DFT results

SrI$_{2}$ in Pbca by HSE06+D3 -> computed least direct gap 4.85 eV, density 4.82 g/cm³, energy above competing phases -695 meV/atom [expt.: density = 4.55 g/cm³]
Bi$_{8}$Se$_{3}$ in R$\bar{3}$m by optB86b-vdW -> volume 32 Å³/atom
Li$_{2}$CaGeO$_{4}$ in I$\bar{4}$2m, temperature: 300, mass of: Ca, mass: 137.3 by Boltzmann equation in the hybrid HSE06, with Ca's mass set to 137.3 -> share of the lattice thermal conductivity that is tunnelling between modes at 300 K by the Boltzmann equation in HSE06, with one element's mass changed 6.26 %, share of the heat-carrying phonons' scattering that is by four-phonon collisions at 300 K by the Boltzmann equation in HSE06, with one element's mass changed 11.8 %, free path beyond which half of the heat is carried at 300 K by the Boltzmann equation in HSE06, with one element's mass changed 45.4 nm, lattice thermal conductivity along a at 300 K by the Boltzmann equation in HSE06, with one element's mass changed 5.19 W/(m K), lattice thermal conductivity along b at 300 K by the Boltzmann equation in HSE06, with one element's mass changed 5.19 W/(m K), lattice thermal conductivity along c at 300 K by the Boltzmann equation in HSE06, with one element's mass changed 3.86 W/(m K)
ZrGeSi in Cmcm by r²SCAN -> lowest plasma frequency of any direction 2.43 eV, highest plasma frequency of any direction 4.39 eV, resistivity times mean free path 25.3 10⁻¹⁶ Ω m², resistivity times mean free path, along the best axis 19.3 10⁻¹⁶ Ω m², resistivity times mean free path, along the worst axis 48.2 10⁻¹⁶ Ω m², root-mean-square Fermi velocity 6.95 10⁵ m/s
Zn$_{2}$GeS$_{4}$ in I$\bar{4}$, wavelength: 580, thickness: 500, diameter: 5, bias: 0, gap: HSE06, bands: semilocal by AMSET (on r2SCAN's bands) -> mobility of electrons in the photodiode 160.5 cm²/(V s), mobility of holes in the photodiode 24.2 cm²/(V s)
Tm$_{3}$Sc$_{2}$Al$_{3}$O$_{12}$ garnet by r²SCAN -> bulk modulus 179 GPa
Pt$_{6}$B (20$\bar{1}$) surface in C2/c by r²SCAN (remark: perhaps lowered by a distortion) -> surface energy 1.7 J/m2
La4Ti3O12 in R-3 by r2SCAN+rVV10 -> bulk modulus 171 GPa